Calculated properties

KNa2VSe4 (I-42m), (100) surface, 7.5 Å film by r²SCAN -> CBM depth below vacuum 4.44 eV
Al2Ga3PAs4 (Cm) by PET-MAD-S 1.6 (machine-learned potential) -> Debye temperature from elastic constants 360.5 K
NaBiTi2O6 (P4mm), neutral O interstitial, 30-atom cell, from the pure elements by SevenNet-0 (machine-learned potential) (remark: doubtful: it relaxed to a cell whose proportions differ from the given one's by over 8%) -> formation enthalpy 0.90 eV
Pb2AlZr5 (I4/mcm) by LDA (remark: doubtful: it includes the strain energy of another functional's geometry) -> formation enthalpy -0.40 eV per atom
HgMgS2 (R-3m), neutral S self-interstitial (S(i)), 28-atom cell, from the pure elements by r²SCAN -> formation enthalpy 1.31 eV
V3SiC (Pnma), (001) surface, 5.6 Å film by PBEsol -> density of electronic states g(E) within roughly 0.2 eV on either side of the Fermi level 1.079 states/eV per atom
NaCsPH (P3m1), Ge atom occupying a P lattice site (Ge(P)), 16.7% Ge by r²SCAN (remark: doubtful) -> mean dopant–nearest-neighbour distance 1.615 angstrom
cubic ZnO2, (001) surface, 9.8 Å film by HSE12 -> VBM depth below vacuum 6.45 eV
Rb2NiH4, (100) film, about 9 Å thick (on the ordered crystal's own axes), with F for the outermost H by PBEsol -> thickness between the outermost atoms 7.932 angstrom, minimum distance d_min from a substitution site to any atom in the rest of the slab 1.864 angstrom
CuPdLaCa (F-43m), Sr atom occupying a La lattice site (Sr(La)), 1 in 8 by r2SCAN+SOC (remark: doubtful) -> substitution energy E_sub 0.52 eV
Zr2ScMg, film, in (110) orientation,, about 9 Å thick by HISS+SOC -> density of electronic states g(E) within roughly 0.2 eV on either side of the Fermi level 0.999 states/eV per atom
Nb2Ti2BaO6 (Cmmm), F atom occupying an O lattice site (F(O)) (6-fold site), 1 in 18 by WC (remark: doubtful: it includes the strain energy of another functional's geometry) -> substitution energy E_sub -0.31 eV
InLa4Ge (P2_1/m), neutral La vacancy (V(La)) (next to 2 Ge and 1 In), 24-atom cell, from the pure elements by r2SCAN+SOC (remark: doubtful: it includes the strain energy of another functional's geometry) -> formation enthalpy 0.67 eV
spinel Mg2GeO4, Au atom occupying a Ge lattice site (Au(Ge)), 1 in 8 by r2SCAN+D3(BJ) -> total spin moment ms of the cell 3 Bohr magnetons, largest on-site spin moment 0.982 Bohr magnetons
CuLaMg4 (P-62m), neutral Mg vacancy (V(Mg)) (next to 2 Cu, 2 La and 8 Mg), 54-atom cell by HSEsol -> density of electronic states g(E) within roughly 0.4 eV on either side of the Fermi level 0.531 states/eV per atom
Sc8Se7N (Fmmm), close pair by HSE06 -> density of electronic states g(E) within roughly 0.4 eV on either side of the Fermi level 0.455 states/eV per atom